Simulation summary

Task: estimate the PET-OMAD-S (machine-learned potential) result for tetragonal LaPtAuGa₂ [P4/nmm].
Answer: bulk modulus 106 GPa

Q: What does PET-OMat-S (machine-learned potential) give for hexagonal Mo₄Co₃ [P6/mmm]?
A: The bulk modulus is 241 GPa.

Task: estimate the MACE-MPA-0 (machine-learned potential) result for hexagonal Hf₃Ir₂RhAl₃ [P-62m].
Answer: bulk modulus 170 GPa

Q: What does DFT-PBEsol give for tetragonal ordered InAs₀.₂₅P₀.₂₅Sb₀.₅ [I-4]?
A: The bulk modulus is 51 GPa.

Task: estimate the DFT-PBEsol result for rhombohedral In₂Ga₂Al₃N₇ [R3m].
Answer: bulk modulus 173 GPa

Task: estimate the MACE-MPA-0 (machine-learned potential) result for monoclinic ScMo₅ [C2/m].
Answer: bulk modulus 254 GPa

Task: estimate the DFT-PBEsol result for rhombohedral Mg₄Ag₃Sn [R-3m].
Answer: bulk modulus 64 GPa

Q: What does DFT-PBEsol give for Sc2NiAl4Si2 [I4/mmm]?
A: The bulk modulus is 108 GPa.

Task: estimate the DFT-PBEsol result for orthorhombic SrAg₂SnS₄ [I222].
Answer: bulk modulus 44 GPa

Task: estimate the DFT-PBEsol result for Y5PdAl4 [P4/mmm].
Answer: bulk modulus 72 GPa

Q: What does SevenNet-l3i5 (machine-learned potential) give for tetragonal Ti₄Mo₂CoNi [I4/mmm]?
A: The bulk modulus is 187 GPa.

Q: What does CHGNet 0.3.0 (machine-learned potential) give for rhombohedral CoCuO₃ [R-3]?
A: The bulk modulus is 125 GPa.

Q: What does rVV10 give for trigonal Mn₂Ga₂Se₅ [P-3m1] (remark: not the ground state)?
A: The bulk modulus is 36 GPa.

Q: What does Stillinger-Weber (force field) give for monoclinic ordered Hg₀.₂₅Zn₀.₇₅Se₀.₇₅Te₀.₂₅ [Pm]?
A: The bulk modulus is 66 GPa.

Q: What does DFT-PBEsol give for BaSrSH2 [C2/m]?
A: The bulk modulus is 40 GPa.

Q: What does DFT-PBEsol give for trigonal HfTi₂SiC₄ [P3m1]?
A: The bulk modulus is 172 GPa.

Q: What does DFT-PBEsol give for monoclinic ordered ZnS₀.₄Se₀.₂Te₀.₄ [Cm]?
A: The bulk modulus is 62 GPa.

Task: estimate the PET-OMat-S (machine-learned potential) result for tetragonal TaRhNi₂ [P4/mmm].
Answer: bulk modulus 224 GPa

Task: estimate the SevenNet-l3i5 (machine-learned potential) result for monoclinic IrBi₂ [C2/m].
Answer: bulk modulus 41 GPa

Task: estimate the DFT-r2SCAN result for orthorhombic RuBi₂ [Pnnm].
Answer: bulk modulus 103 GPa

Task: estimate the B3LYP result for tetragonal AgCuGa₂Se₄ [I-4].
Answer: bulk modulus 52 GPa

Task: estimate the MACE-MPA-0 (machine-learned potential) result for tetragonal Ti₈Ta₄CoNi₃ [I4/mmm].
Answer: bulk modulus 154 GPa

Task: estimate the DFT-PBEsol result for monoclinic CrPdPt₃ [Cm].
Answer: bulk modulus 197 GPa

Task: estimate the PET-OMat-S (machine-learned potential) result for HgPbTe2 [P4/mmm].
Answer: bulk modulus 42 GPa